DFT results

According to hybrid DFT (HSE06), Co1 Mn1 Sn1 Zr1 (F-43m) (remark: doubtful: the cells may be in different spin or electronic states, so their differences needn't come from the stated change) has a calculated bandgap of 1.0 eV.